Computed values

Q: What does HSE06 ΔSCF on r2SCAN+rVV10 geometries give for a Cl atom (in ClMoO2; bonded to Mo) of the adsorbed product of the step MoO2Cl2 → MoO2Cl* + Cl* on unfunctionalized (0001) face of hexagonal La2O3 (θ = 0.83 nm⁻²) (remark: its lab check passed, but had no case like this; the product may have lower forms; a little less sure, as it converged slowly)?
A: The EB(Cl 2p3/2) (adsorbate-free surface E_vac = 0, calibrated to one experimental line) is 202.74 eV.

Q: What does RPBE ΔSCF on r2SCAN+rVV10 geometries give for an Al atom (in CH3Al; bonded to C, and to Ni and 2 Si of the surface) of reacted AlHMe2 (split into CH4Al (on Ni and Si) and CH3 (on Si)) on pristine (010) facet of Pnma NiSi (smallest lattice constant b) (θ = 0.89 nm⁻²) (remark: its lab check passed, but had no case like this; the thin slab distorts; the surface is metastable, as it has a lower form; its calibration, in a metal, may not carry over; other products may be lower)?
A: The Al 2p3/2 BE (vs. EF, one-point calibration to experiment) is 72.53 eV.

Q: What does ωB97M-V/C-PCM//B3LYP-D4 give for the aqueous reaction CH3C(O)OOH + H8OSi4 (SMILES O[SiH]1[SiH2][SiH2][SiH2]1) → CH3COOH + H8O2Si4 (SMILES O[SiH]1O[SiH2][SiH2][SiH2]1) (undissociated molecules at 1 mol/L in pure water, no explicit solvent) (remark: checked against only a few measurements)?
A: The ΔrG(25 °C) is -552.3 kJ mol⁻¹.

Task: estimate the ωB97M-V/SMD//B3LYP-D4 with no outer waters result for aqueous-phase [CoCl2(OH)(H2O)3] (singlet state, octahedral geometry) (remark: a closed shell was kept, though an open one is lower).
Answer: IAO net charge q(Co) 1.32 e, mean IAO partial charge on the Cl ligands -0.60 e, mean IAO charge of the aqua ligands 0.15 e, IAO charge on the hydroxide ligand -0.57 e and max q_IAO(H) 0.440 e

Task: estimate the ωB97M-V//ωB97X-D3(BJ) result for dissociative ionization of gas-phase SnF3Cl by electron impact to give SnF2Cl⁺ + F + 2e⁻ (remark: not checked against measurements).
Answer: reaction threshold energy from thermochemistry at 0 K 14.08 eV

Q: What does TASK on r2SCAN geometries give for InGaZnO4 in the R3m structure with 25% Ce occupancy of the Ga positions (dopant density 3.1×10²¹ cm⁻³) (layered Ga/Zn ordering, periodically repeated neutral impurities, r2SCAN lattice of the pure host crystal, spin-orbit coupling not included) (remark: not checked against measurements; dopant states pin the Fermi level, so the carrier count is an estimate)?
A: The percentage contribution of cerium to the conduction band minimum (CBM) is 20 % and the exchange splitting of the conduction band minimum (minority minus majority spin) is 0.397 eV.

Task: estimate the ωB97X-D3(BJ) result for gaseous CF3CH2OCF2CHF2⁺ (doublet, cation of: 1,1,2,2-tetrafluoroethyl 2,2,2-trifluoroethyl ether).
Answer: zero-point energy EZP 2.249 eV

Task: estimate the HSE06-D3(BJ) on r2SCAN+rVV10 geometries result for a 180°-twisted (antiparallel) PtS2 bilayer whose stacking slides from AbC AcB to AbC BaC (8 GPa out-of-plane compression, bottom-to-top site notation, anions capitalized) (remark: not checked against measurements).
Answer: change in the electrostatic potential step (top vacuum minus bottom vacuum) -404.6 mV and switchable P_2D (half the absolute change in vertical dipole per area) 1.791 pC/m